First-principles data

We ran r²SCAN+rVV10 on a parallel bilayer of GaSe-type AlSe on HfSe2 with its upper layer shifted 7/12 of the cell's long diagonal from AbC CaaC stacking (sites lettered bottom to top, anions in capitals, strained to a common lattice, AbC AbbA at 1/3) (remark: not checked against measurements) and found that its energy relative to AbC AbbA stacking is 16.33 meV per unit cell, its distance from the top atomic plane of the lower layer to the bottom atomic plane of the upper layer is 3.366 Å and its electrostatic potential step Δφ across the slab (vacuum above minus below) is 47.1 mV.
We ran RPBE on rescaled r²SCAN geometries on Ar at a vacancy trap on the Os sublattice of OsAl (Pm$\bar{3}$m, no. 221) (8 Al and 6 Os around the argon atom) (remark: not checked against measurements; the small cell strains the interstitial, raising its energy) and found that its ZPE-uncorrected E$_{bind}$(Ar_i–vacancy) with attraction taken as positive is 6.26 eV and its zero-point-corrected vacancy binding energy E$_{bind}$ of interstitial Ar (ZPE from r2SCAN, positive when binding is favorable) is 6.28 eV.
We ran B2GP-PLYP-D3(BJ)//ωB97X-D3(BJ) on the gas-phase ion-pair formation e⁻ + AsCl2(OiPr) → AsCl2⁻ + OiPr⁺ (rearranged) + e⁻ (remark: not checked against measurements; a ground state's spin is unsure) and found that its thermochemical reaction threshold ΔE(0 K) is 7.22 eV.
We ran ωB97M-V/SMD//B3LYP-D4 on the aqueous oxidation of the Ge-Si bond of Ge(OH)-Si at a corner of a ten-atom cage cut from silicon and capped with H, as on a (111) face, with Si elsewhere (a cluster model of SiGe) by H2O2 (with 3 extra water molecules treated explicitly, 1 mol L⁻¹ etchant, oxidation via a multistep mechanism) (remark: this method missed its lab check) and found that its free energy of the pre-reaction complex with respect to the isolated reactants at 25 °C is 19.4 kJ mol⁻¹, its G$_{rel}$ of the 1st TS (Si–O formation with 3-fold H transfer, 25 °C, separated reactants as reference) is 78.3 kJ mol⁻¹, its Gibbs free energy change from the isolated reactants to the first intermediate, in which the bond remains intact, at 25 °C is 68.6 kJ mol⁻¹, its free energy of the second transition state (Ge–Si bond breaking) relative to the isolated reactants at 25 °C is 81.8 kJ mol⁻¹, its relative Gibbs free energy of intermediate 2 at 25 °C (bond broken and not replaced, separated reactants = 0) is 54.6 kJ mol⁻¹ and its Gibbs energy of the third transition state relative to the separated reactants (Ge-O forms, O-O breaks and 2 H transfers, 25 °C) is 86.5 kJ/mol.